Calculated properties

RPBE run on B2 Fe1 Mo2(001) surface (P4/mbm, no. 127), slab: large finished: energy of adsorption of OH (GGA-RPBE) = -1.239 eV
r2SCAN run on Ce1 Ge1 Ti1 (I4/mmm, no. 139) finished: modulus of rigidity = 48 GPa, E = 119 GPa